First-principles data

Compound, Case, Method, Remark, Result
α-cristobalite SiO2(101) with 4.9 single silanols per nm², "reaction O-H* + SiCl4 + NMe3 → O-SiCl3* + NMe3·HCl (first ligand exchange), 1.63 nm² cell", transition-state theory on HSE06-D3(BJ)//r2SCAN+rVV10 with a CCSD(T) cluster correction, r2SCAN+rVV10 missed its lab check on barriers; a lower path may exist, log10(k/s⁻¹) from the adsorbed state at 100 °C 0.7; log10(k/s⁻¹) from the adsorbed state at 200 °C 2.9; log10(k/s⁻¹) from the adsorbed state at 300 °C 4.4; log10(k/s⁻¹) from the adsorbed state at 400 °C 5.4
β-Si₃N₄(0001) functionalized with 6.0 NH₂ and 6.0 NH per square nanometer, "reaction N-Zr(NMe2)3* + N2H4 → N-Zr(NMe2)2(NHNH2)* + HNMe2 (co-reactant's ligand exchange; following N-H* + Zr(NMe2)4 → N-Zr(NMe2)3* + HNMe2; the grafted Zr is bonded to one NH and one NH2 of the surface), 1.50 nm² surface cell", transition-state theory on HSE06-D3(BJ)//r2SCAN+rVV10, r2SCAN+rVV10 missed its lab check on barriers, log10(k/s⁻¹) from the adsorbed state at 100 °C -0.7; log10(k/s⁻¹) from the adsorbed state at 200 °C 2.2; log10(k/s⁻¹) from the adsorbed state at 300 °C 4.1; log10(k/s⁻¹) from the adsorbed state at 400 °C 5.4
bare (101) surface of anatase TiO₂, "reaction MeOH → OMe* + H* (dissociative adsorption), 1.16 nm² surface cell", transition-state theory on r2SCAN+rVV10, this method missed its lab check on barriers, log10(k/s⁻¹) from the adsorbed state at 100 °C 5.9; log10(k/s⁻¹) from the adsorbed state at 200 °C 7.3; log10(k/s⁻¹) from the adsorbed state at 300 °C 8.3; log10(k/s⁻¹) from the adsorbed state at 400 °C 8.9
Ge(001)-(2×1) with all other surface sites capped by Cl, "reaction F* + H* → HF(g) (recombinative desorption) at the two atoms of one dimer (Ge-F and Ge-H), surface cell area 2.56 nm²", transition-state theory on rev-vdW-DF2//r2SCAN+rVV10, r2SCAN+rVV10 missed its lab check on barriers, lg(k/s⁻¹) at 300 °C 0.7; lg(k/s⁻¹) at 400 °C 2.5; lg(k/s⁻¹) at 500 °C 3.9
hydroxylated α-Al₂O₃ (0001) with a bridging OH density of 15.3 nm⁻², "reaction O-H* + O-B(OH)2* → (O)2B(OH)* + H2O (condensation; following O-H* + BCl3 → O-BCl2* + HCl and then O-BCl2* + H2O → O-BCl(OH)* + HCl and then O-BCl(OH)* + H2O → O-B(OH)2* + HCl; the grafted B is bonded to one O of the surface), 1.37 nm² surface cell", transition-state theory on rev-vdW-DF2//r2SCAN+rVV10, not checked against measurements, log₁₀[k(100 °C)/s⁻¹] for the barrier-crossing step -8.5; log₁₀[k(200 °C)/s⁻¹] for the barrier-crossing step -4.1; log₁₀[k(300 °C)/s⁻¹] for the barrier-crossing step -1.2; log₁₀[k(400 °C)/s⁻¹] for the barrier-crossing step 0.9
"Si(100)-(2×1), with one H on each dimer atom", "reaction Si-H* + SbCl3 → Si-SbCl2* + HCl (ligand exchange on a hydrogen-ended surface), 1.18 nm² cell", transition-state theory on rev-vdW-DF2//r2SCAN+rVV10, not checked against measurements; a lower path may exist, log10(k/s⁻¹) from the adsorbed state at 300 °C -1.2; log10(k/s⁻¹) from the adsorbed state at 400 °C 1.0